Computed values

Crystal	System	Theory	Unit-cell edge length a [angstrom]	Cell length b [angstrom]	Length of lattice vector c [angstrom]	⟨d⟩ from the doped site to its 6 NNs [angstrom]	Atomic volume change ΔΩ/Ω0 [%]
karrooite (magnesium dititanate)	Ti-site Co (CoTi), 1 of 12 replaced	r²SCAN	3.723	9.726	10.02	1.983	-0.133